Task: estimate the r²SCAN+rVV10 result for BrF₃Pb₂ (P-3m1).
Answer: density 8.08 g/cm^3, formation energy with respect to competing phases 37 meV per atom and E_coh per atom 3.90 eV per atom

Q: What does r²SCAN+rVV10 give for Cs₂O₉Zn₈ (R-3m)?
A: The density is 5.32 g/cm^3 and the E_coh per atom is 3.65 eV per atom.

Task: estimate the DFT-r2SCAN result for Ge₃SSb₂Ti₃ (Cmme).
Answer: density 6.57 g/cm^3, formation energy with respect to competing phases 100 meV per atom, E_coh per atom 4.31 eV per atom and DOS at the Fermi level 0.36 per eV per atom

Task: estimate the DFT-r2SCAN result for NdPtSn (Pnma).
Answer: density 10.93 g/cm^3, formation energy with respect to competing phases -118 meV per atom and DOS at the Fermi level 0.50 per eV per atom

Q: What does DFT-r2SCAN give for hP16-tungsten triboride (P6₃/mmc)?
A: The density is 9.81 g/cm^3, the formation energy with respect to competing phases is 11 meV per atom, the E_coh per atom is 6.94 eV per atom and the DOS at the Fermi level is 0.06 per eV per atom.

Task: estimate the DFT-r2SCAN result for PON (C2/c).
Answer: density 3.28 g/cm^3, formation energy with respect to competing phases 82 meV per atom and E_coh per atom 4.87 eV per atom

Q: What does r²SCAN+rVV10 give for Au₃LaO₆ (C2/m)?
A: The density is 9.27 g/cm^3 and the E_coh per atom is 4.41 eV per atom.

Q: What does DFT-r2SCAN give for LiCaGaF6 (P-31c)?
A: The density is 3.53 g/cm^3, the formation energy with respect to competing phases is -20 meV per atom and the E_coh per atom is 4.75 eV per atom.

Q: What does DFT-r2SCAN give for N₂SbTh₂ (I4/mmm)?
A: The density is 8.94 g/cm^3, the formation energy with respect to competing phases is -28 meV per atom, the E_coh per atom is 6.55 eV per atom and the DOS at the Fermi level is 0.18 per eV per atom.
Experimentally, N2SbTh2 (I4/mmm) has a density of 9.17 g/cm³ ((Na0.25Bi0.75)2O2Cl type, X-ray density).

Task: estimate the DFT-r2SCAN result for F₆KTlZn₂ (Fm-3m).
Answer: density 5.94 g/cm^3, formation energy with respect to competing phases 1 meV per atom and E_coh per atom 3.71 eV per atom

Q: What does vdW-DF3-opt2 give for Ge₂S₆Sn (Ccce)?
A: The density is 3.62 g/cm^3 and the formation energy with respect to competing phases is 44 meV per atom.

Task: estimate the DFT-r2SCAN result for N₂SnSr (R-3m).
Answer: density 6.74 g/cm^3, formation energy with respect to competing phases 81 meV per atom and E_coh per atom 4.07 eV per atom